CaAuGa6 (space group P4/mmm) by r²SCAN+D3(BJ) => density of states within about 0.2 eV of the Fermi level 0.274 states/eV per atom
Cr3Rh4 (space group I4/mmm), (001) in-plane biaxial strain of +3%, no out-of-plane cell relaxation by v2-sregTM => density of states within about 0.2 eV of the Fermi level 1.120 states/eV per atom
HfTaC2 (space group R-3m) by LDA => density of states within about 0.2 eV of the Fermi level 0.287 states/eV per atom, mean Fermi velocity 7.254 10⁵ m/s
MgInFeCl6 (space group P312) by vdW-DF2 => density of states within about 0.2 eV of the Fermi level 0.848 states/eV per atom, spin polarisation near the Fermi level -57.30 %, largest spin moment on one atom 3.572 μB
ZrCuGe (space group I4/mmm) by SCAN => density of states within about 0.2 eV of the Fermi level 0.294 states/eV per atom
3R-TaS2, [1-100] axis strained uniaxially by -1% by r²SCAN+D3(BJ) => density of states within about 0.2 eV of the Fermi level 0.738 states/eV per atom, mean Fermi velocity 2.728 10⁵ m/s, energy relative to the unstrained cell 1.175 meV/atom, uniaxial stress, positive in tension -1.869 GPa
Ba2Ti2O5 (space group Pmmm) by mBEEF => density of states within about 0.2 eV of the Fermi level 0.283 states/eV per atom, largest spin moment on one atom 0.314 μB
Ni2CuGa (space group P4/mmm) by r2SCAN => density of states within about 0.2 eV of the Fermi level 0.297 states/eV per atom
Ti2VAu (space group P42/mmc) by LDA => density of states within about 0.2 eV of the Fermi level 0.820 states/eV per atom
In4SbTe3S (space group Cm) by HSE06 => density of states within about 0.2 eV of the Fermi level 0.213 states/eV per atom
Co2Mg3 (space group P-3m1) by PBEsol => density of states within about 0.2 eV of the Fermi level 1.280 states/eV per atom, spin polarisation near the Fermi level -62.49 %, largest spin moment on one atom 1.075 μB
RuAl2 (space group Fm-3m), using the PtAl2 cell parameters by SCAN => density of states within about 0.2 eV of the Fermi level 0.400 states/eV per atom, mean Fermi velocity 7.842 10⁵ m/s